formula, symmetry, system, theory, remark, result, expt.
Hf2IrCo2, -, "(100) film, approximately 10 Å thick, indexed in the ordered unit cell, with Ni on the outermost Co sites", HSEsol, -, calculated band-gap energy 0.00 eV, -
indium(I) sulfide, P31m, "(10-10) face, 17.1 Å thick layer", r²SCAN, -, electron affinity (EA) 4.01 eV, -
NaHgBiF6, P3, "neutral H interstitial defect (H_i), 27-atom simulation cell, with respect to the elemental phases", PBEsol+D3, doubtful: it includes the strain energy of another functional's geometry, defect formation enthalpy ΔH_f 0.64 eV, -
CsRu2As2, I4/mmm, "neutral O interstitial, 25-atom cell", r²SCAN, -, mean density of states in a window of roughly ±0.4 eV centred on E_F 0.630 states/eV per atom, -
MoCoNi2Si5, Imm2, "(010) face, 3.8 Å thick layer", optPBE-vdW, -, workfunction 4.85 eV, -
SrRh2O6, P-31m, "neutral O vacancy, 27-atom cell", PBEsol+DMFT, -, max. long-lived d moment (PM state) 0.498 Bohr magnetons; largest equal-time local magnetic moment of any d shell 1.579 Bohr magnetons, -
LiNbO3-type zinc metatitanate, -, "Pd replacing Ti (PdTi), 1/8 substitution", r²SCAN, -, calculated widest gap in the density of states around E_F 1.868 eV; calculated energy gap between occupied and unoccupied states 1.868 eV, undoped ZnTiO3 (R-3): band gap 3.1 eV
AgGa2AsSe2, F222, -, PBEsol, -, bulk modulus B_0 62 GPa, -